| formula | space group | case | functional | remark | result |
|---|---|---|---|---|---|
| Ba2CoRuO6(110) | #12 | terminated by half a plane of Co over Ba | r2SCAN+U | - | filled surface-state position with respect to the VB maximum 0.21 eV; direction-averaged surface stress (tensile positive) 0.1 N/m |
| LaZn3As3 | #62 | As_Zn, Wyckoff 4c, x = 0.05, y = 0.25, z = 0.77 | HSE06 | further charges may be stable | transition level ε(0/+) measured from the VBM 0.44 eV; transition level ε(0/+) measured down from the CBM 0.00 eV |
| tetragonal BaWO4 | - | F_O | HSE06 | - | transition level ε(0/+) measured from the VBM 4.23 eV; transition level ε(0/+) measured down from the CBM 2.09 eV; transition level ε(−/0) measured from the VBM 5.08 eV; transition level ε(−/0) measured down from the CBM 1.24 eV |
| Si2(CN2)N2 | #41 | Va_N, Wyckoff 8b, (x, y, z) = (0.03, 0.09, 0.06) | DD-RSH-CAM | further charges may be stable | ZPL (h⁺ capture at q = 0) 3.90 eV; E_rel (h⁺ capture at q = 0) 1.77 eV; mean phonon energy of the q → q + 1 hole-capture transition with q = 0 74 meV; HR factor S, lower limit (h⁺ capture, charge state 0) 23.8; classical NMP hole-capture barrier (initial charge state 0) 0.64 eV; Eem (radiative h⁺ capture, initial charge 0) 2.13 eV |
| Sr3LaP3(110) | #198 | terminated by P over Sr2P, from the bulk band edges | r2SCAN+rVV10 | - | IP 3.72 eV |
| LaNi4Sn(110) | #65 | terminated by Ni over NiSn | r2SCAN | - | work function Φ 4.51 eV |
| zinc-blende InP | - | Cd_In–Zn_In center | HSE06 | the host may rearrange around Cd_In–Zn_In(0) | binding energy Eb ((Cd_In–Zn_In)^{0} from Cd_In^{-} + Zn_In^{-} + 2 h⁺, positive = bound) 0.22 eV |
| cubic ZrOS | - | Fe_Zr, optimal growth conditions for forming the defect | r2SCAN with HSE06 band edges | - | ΔEf(q = +3) with the Fermi energy at the VBM 2.31 eV; ΔEf(q = +2) with the Fermi energy at the VBM 2.35 eV; ΔEf(q = +1) with the Fermi energy at the VBM 3.18 eV; ΔEf(q = 0) with the Fermi energy at the VBM 3.43 eV; ΔEf(q = -1) with the Fermi energy at the VBM 3.99 eV; ΔEf(q = -2) with the Fermi energy at the VBM 6.37 eV |
| Ir0.5Pd0.5F4 | #43 | random mixed crystal | r2SCAN | - | V/N 12.7 Å3/atom |
| Fe0.5Co0.5Al | #221 | random mixed crystal | r2SCAN | - | site-averaged size of the atomic-sphere spin moment on cobalt 0.41 μB; site-averaged size of the atomic-sphere spin moment on iron 1.63 μB |
| ordered Mg0.8Zn0.2Se | #160 | Se_i | r2SCAN+rVV10 with HSE06 band edges | further charges may be stable | unpaired electron count at charge +2 0.00; unpaired electron count at charge 0 0.00; unpaired electron count at charge -1 1; unpaired electron count at charge -2 0.00 |
| CaBiO2F | P21/m | (10-1) surface, ending in O over CaBi | r2SCAN | - | direction-averaged surface stress (tensile positive) 0.1 N/m |
| SiO2 | #20 | Cu_i | r2SCAN with HSE06 band edges | - | unpaired electron count at charge +2 1; unpaired electron count at charge +1 0.00; unpaired electron count at charge 0 1; unpaired electron count at charge -1 0.00 |
| K4ThMo4O16(001) | #88 | terminated by 2 O over 2 O and 4 O, from the bulk band edges | HSE06 | - | electron affinity 2.87 eV |
| monoclinic ZrO2 | - | N_O–Si_Zr center | HSE06 | the host may rearrange around N_O–Si_Zr(+7); N_O–Si_Zr(+7) may not be converged | spin magnetic moment in the +7 charge state 0 μB |
| α-FeP4 | #14 | Va_P, Wyckoff position 4e at (0.35, 0.11, 0.15) | r2SCAN with HSE06 band edges | further charges may be stable | transition level ε(0/+) measured from the VBM 0.89 eV; transition level ε(0/+) measured down from the CBM 1.15 eV; transition level ε(−/0) measured from the VBM 1.14 eV; transition level ε(−/0) measured down from the CBM 0.91 eV; transition level ε(2−/−) measured from the VBM 1.69 eV; transition level ε(2−/−) measured down from the CBM 0.35 eV |
| MgZn2TeO6 | #15 | Mg diffusion via vacancies, ion charge: 2, path: the easiest | r2SCAN on a learned potential's paths | - | activation barrier for hopping 1.76 eV |
| Sr3Fe2O5Cl2(001) | #139 | terminated by Cl over Sr, from the bulk band edges | HSE06 | - | electron affinity 2.99 eV |
| diamond cubic Si | - | As_Si–Zn_Si center | HSE06 | - | binding energy Eb (EF at the VBM, positive = bound) 0.71 eV; binding energy Eb (EF at midgap, positive = bound) 1.27 eV; binding energy Eb (EF at the CBM, positive = bound) 1.32 eV; binding energy Eb (neutral defects, positive = bound) 1.84 eV |
| WSi2O6(11-1) | #15 | terminated by O over Si, from the bulk band edges | HSE06 | - | IP 6.68 eV |
| ordered GeTe0.5Se0.5(100) | #26 | terminated by GeTe over GeSe, from the bulk band edges | HSE06 | - | IP 4.64 eV |
| beta-CrAsO4(010) | - | terminated by half a plane of Cr over O | r2SCAN+U | - | mean specific surface energy 1.30 J/m^2; filled surface-state position with respect to the VB maximum 0.14 eV; bulk CBM minus lowest unoccupied surface-state energy 0.91 eV; mean tensile surface stress averaged over in-plane directions -0.5 N/m |
| Y2FeCoGe2C(20-1) | #8 | terminated by Ge over Co | r2SCAN | - | work function Φ 4.60 eV |
| A15 Mo3Sn(100) | #223 | terminated by Mo2Sn over Mo | r2SCAN | - | work function Φ 4.49 eV |